First-principles data

Crystal; Symmetry; System; Functional; Remark; Result; experiment
C2 Ta1 V1; R-3m, No. 166; -; r2SCAN; -; "average DOS within approximately ±0.2 eV of the Fermi level 0.396 states/eV per atom; Fermi-surface average of vF 5.031 10⁵ m/s"; -
wurtzite aluminium antimonide; -; -; PET-OMAD-S (machine-learned potential); -; formation enthalpy -0.11 eV/atom; AlSb (cubic, F-43m): formation enthalpy = -50.2 kJ/mol (298 K)
Cd1 Se3 Te1 Zn3; R3m, No. 160; -; optB88-vdW; doubtful: it includes the strain energy of another functional's geometry; enthalpy of mixing ΔH_mix from the P-43m end members Zn3CdTe4 and Zn3CdSe4 16.31 meV atom⁻¹; -
Cr1 Nb1 P2 W2; P4mm, No. 99; manganese replacing niobium, substitution level 1/4; r2SCAN; -; "average DOS within approximately ±0.4 eV of the Fermi level 0.488 states/eV per atom; spin polarisation in the vicinity of the Fermi level -0.96 %; largest atomic spin magnetic moment 2.281 μ_B"; -
theophrastite (H2NiO2); -; 2D form, 1-layer-thick film; r²SCAN+rVV10; -; electron effective mass 0.70 m₀; -
Ge1 Sb4 Sn1 Te8; C2/m, No. 12; -; rev-vdW-DF2; -; mean atomic volume 31.8 Å³/atom; -
Li2ClF; P4/mmm; (110) surface, 9.5 Å film; HSE06@PBE; doubtful: the cells may differ in a second way, such as a distortion that only some of them made, so their differences needn't come from the stated change; ionisation energy 8.79 eV; -
MoAlB MAB phase; -; gallium replacing aluminum, Ga doping level: 25%; PBE; -; average DOS within approximately ±0.4 eV of the Fermi level 0.230 states/eV per atom; -
pyrargyrite (silver orthothioantimonite); -; silicon replacing antimony, substitution level 1/4; PBE; doubtful: it includes the strain energy of another functional's geometry; substitution energy 0.33 eV; -
ordered Ge1.5Si1.5N4; P-6, No. 174; neutral antisite silicon on the nitrogen sublattice (next to 2 Ge and 1 Si), simulation box of 28 atoms; r2SCAN; doubtful; "net spin magnetic moment per cell 0.333 μ_B; largest atomic spin magnetic moment 0.044 μ_B"; -
α-zirconium nitride iodide; Pmmn, No. 59; 2D form, N = 2 layers; r²SCAN+rVV10; -; electron affinity χ 4.44 eV; -
ordered Hf0.5Zr0.5N; Pm, No. 6; -; r2SCAN; -; "a 5.584 Å; unit-cell edge length b 3.216 Å; unit-cell parameter c 7.906 Å"; -
Pt3 Te2; I4/mmm, No. 139; -; PBE+D3(BJ); without LO-TO splitting; highest-frequency Γ mode without LO–TO splitting 195 cm⁻¹; -
ordered AlSb0.25As0.75; P-43m, No. 215; -; LDA; -; compression modulus 69 GPa; -
aluminium nitride (AlN); -; (110) thin film, thickness t ≈ 11 Å; PBEsol; -; "a 3.095 Å; unit-cell edge length b 4.378 Å; average nearest-neighbour interatomic distance 1.856 Å; thickness between the outermost atoms 9.277 Å"; -
Al2 Ti1(100) slab; Cmmm, No. 65; film 11.8 angstroms in thickness; r2SCAN; -; average DOS within approximately ±0.2 eV of the Fermi level 0.568 states/eV per atom; -
O6 Pb2 Sn1 Ti1(010) slab; Amm2, No. 38; film 8.0 angstroms in thickness; PBE; -; ionisation energy 5.34 eV; -
magnesia (MgO); F-43m, No. 216; (110) face, film 6.4 angstroms in thickness; PBE; doubtful: it includes the strain energy of another functional's geometry; surface energy γ 1.37 J m-2; MgO (Fm-3m): mean surface energy = 1.2 J/m² (298 K)
Ge5C; Imm2; -; PBE; -; mean atomic volume 19.5 Å³/atom; -
CdI2-type hafnium(IV) selenide; -; 2D form, N = 2 layers; PBE+D3(BJ); -; electron affinity χ 5.02 eV; -
Ti2AlN; P63/mmc; O substituting for N, 1 in 8; PBEsol; -; "a 2.959 Å; unit-cell parameter c 13.55 Å; ⟨dNN⟩ (dopant site, 6-fold coordination) 2.087 Å; ΔV/V (per-atom volumes) -0.158 %"; -
Cu1 O2 Sn1; P4mm, No. 99; 2D form, N = 3 layers; rVV10; doubtful; cleavage energy 0.45 J m-2; -
tetragonal BaNi2As2(101) slab; I4/mmm, No. 139; film 7.7 angstroms in thickness; PBEsol; -; surface energy γ 0.77 J m-2; -
ordered Sn0.5Ge0.5; P63mc, No. 186; -; GFN1-xTB (tight binding); -; "shear modulus (VRH average) 24.03 GPa; Young's modulus (Voigt–Reuss–Hill average) 64.18 GPa; C11 98.39 GPa; C12 48.70 GPa; C13 44.62 GPa; C33 112.4 GPa"; -